crystal & case & theory & remark & intensity-weighted harmonic frequency ΣI_iω_i/ΣI_i [1/cm] & harmonic frequency ω of the deuterated analog (D for H) [1/cm] \\
\hline
alpha-cristobalite SiO$_2$ (101) surface carrying 4.9 × 10¹⁴ single silanols/cm² & band of the bend of OH bonded to Hf and Si (mixed with the Si-O stretch of O bonded to Hf and Si; 2 modes per cell) at the reacting site after the step O-HfBr3* + NH3 → O-HfBr2(NH2)* + HBr (earlier: HfBr4 binds at O-H and loses Br as HBr), 1.6 nm² cell & r²SCAN+rVV10 & such values missed their lab check in r2SCAN+rVV10; the product may have lower forms & 1041 & 966 \\